Computed values

C5H14N2O7Se2V [P2_1, monoclinic] / r2SCAN+rVV10 shifted to the HSE06 gap / long-wavelength refractive index 1.70 / clamped-ion dielectric permittivity ε(∞) 2.90 / real refractive index (589 nm) 1.72 / long-wavelength birefringence 0.052 / birefringence at 589 nm 0.054 / V-number 46
KNi2O4 [P-1, triclinic] / r2SCAN+U shifted to the HSE06 gap / long-wavelength refractive index 2.35 / clamped-ion dielectric permittivity ε(∞) 5.51 / real refractive index (589 nm) 2.59 / long-wavelength birefringence 0.515 / birefringence at 589 nm 0.717 / direct absorption onset at α = 1 μm⁻¹ 2.32 eV
C10H9AuBrNS [P-1, triclinic] / r2SCAN+rVV10 shifted to the HSE06 gap / long-wavelength refractive index 1.93 / clamped-ion dielectric permittivity ε(∞) 3.71 / real refractive index (589 nm) 2.00 / long-wavelength birefringence 0.468 / birefringence at 589 nm 0.545 / V-number 17
C12H15N3O7S [P2_1, monoclinic] / r2SCAN+rVV10 shifted to the HSE06 gap / long-wavelength refractive index 1.78 / clamped-ion dielectric permittivity ε(∞) 3.18 / real refractive index (589 nm) 1.84 / long-wavelength birefringence 0.342 / birefringence at 589 nm 0.386 / V-number 17
AgZn2BO4 [I-42m] / r2SCAN shifted to the HSE06 gap / long-wavelength refractive index 1.97 / clamped-ion dielectric permittivity ε(∞) 3.88 / real refractive index (589 nm) 2.02 / long-wavelength birefringence 0.035 / birefringence at 589 nm 0.040 / direct absorption onset at α = 1 μm⁻¹ 3.13 eV
BaCu2Te2 [Pnma, orthorhombic] / r2SCAN+rVV10 shifted to the HSE06 gap / long-wavelength refractive index 3.12 / clamped-ion dielectric permittivity ε(∞) 9.74 / real refractive index (589 nm) 3.66 / long-wavelength birefringence 0.206 / birefringence at 589 nm 0.474 / direct absorption onset at α = 1 μm⁻¹ 1.57 eV
C10H10N4O2S2 [P-1, triclinic] / r2SCAN+rVV10 shifted to the HSE06 gap / long-wavelength refractive index 1.79 / clamped-ion dielectric permittivity ε(∞) 3.20 / real refractive index (589 nm) 1.83 / long-wavelength birefringence 0.183 / birefringence at 589 nm 0.205 / V-number 25
NaHg2F5 [Cmcm, orthorhombic] / r2SCAN shifted to the HSE06 gap / long-wavelength refractive index 1.56 / clamped-ion dielectric permittivity ε(∞) 2.43 / real refractive index (589 nm) 1.59 / long-wavelength birefringence 0.017 / birefringence at 589 nm 0.017 / V-number 29
LaCeBr6 [P-6] / r2SCAN+U shifted to the HSE06 gap / long-wavelength refractive index 1.90 / clamped-ion dielectric permittivity ε(∞) 3.62 / real refractive index (589 nm) 1.94 / long-wavelength birefringence 0.049 / birefringence at 589 nm 0.053 / V-number 38
CeCd(AsO4)2 [I-4m2, tetragonal] / r2SCAN shifted to the HSE06 gap / long-wavelength refractive index 1.99 / clamped-ion dielectric permittivity ε(∞) 3.94 / real refractive index (589 nm) 2.08 / long-wavelength birefringence 0.115 / birefringence at 589 nm 0.134 / V-number 12
K3Mg2H7 [I4/mmm, tetragonal] / r2SCAN shifted to the HSE06 gap / long-wavelength refractive index 1.73 / clamped-ion dielectric permittivity ε(∞) 2.98 / real refractive index (589 nm) 1.77 / long-wavelength birefringence 0.002 / birefringence at 589 nm 0.001 / V-number 24
HgOsBr6 [C2/c, monoclinic] / r2SCAN+rVV10 shifted to the HSE06 gap / long-wavelength refractive index 2.43 / clamped-ion dielectric permittivity ε(∞) 5.92 / real refractive index (589 nm) 3.20 / long-wavelength birefringence 0.171 / birefringence at 589 nm 0.432 / direct absorption onset at α = 1 μm⁻¹ 1.90 eV
C20H16Cl2O4S2 [P-1, triclinic] / r2SCAN+rVV10 shifted to the HSE06 gap / long-wavelength refractive index 1.83 / clamped-ion dielectric permittivity ε(∞) 3.37 / real refractive index (589 nm) 1.89 / long-wavelength birefringence 0.235 / birefringence at 589 nm 0.270 / V-number 20
wurtzite-derived zinc silicon nitride / r2SCAN shifted to the HSE06 gap / long-wavelength refractive index 2.10 / clamped-ion dielectric permittivity ε(∞) 4.42 / real refractive index (589 nm) 2.14 / long-wavelength birefringence 0.031 / birefringence at 589 nm 0.034 / V-number 43 [measured: ZnSiN2 (Pna21): refractive index 2.179 (film, at 676.4 nm, in the basal plane, TE min guided mode, assumed to be n_x)]
RuIn3 [P42/mnm] / r2SCAN shifted to the HSE06 gap / long-wavelength refractive index 4.37 / clamped-ion dielectric permittivity ε(∞) 19.1 / real refractive index (589 nm) 4.78 / long-wavelength birefringence 0.022 / birefringence at 589 nm 1.222 / direct absorption onset at α = 1 μm⁻¹ 1.14 eV
Bi2ZnCrO6 [P1] / r2SCAN+U shifted to the HSE06 gap / long-wavelength refractive index 2.42 / clamped-ion dielectric permittivity ε(∞) 5.83 / real refractive index (589 nm) 2.64 / long-wavelength birefringence 0.167 / birefringence at 589 nm 0.276 / direct absorption onset at α = 1 μm⁻¹ 2.21 eV